{"formula": "free-standing 2H-WSe₂ monolayer with an adsorbed Si atom", "xc": "r²SCAN+rVV10+SOC", "remark": "such values missed their lab check", "(+/2+) defect level above the top of the valence band [eV]": -0.29, "(+/2+) defect level below the bottom of the conduction band [eV]": 1.71, "ε(+2/+1) vs. vacuum [eV]": -5.38, "(0/+) defect level above the top of the valence band [eV]": 0.22, "(0/+) defect level below the bottom of the conduction band [eV]": 1.19, "ε(+1/0) vs. vacuum [eV]": -4.87}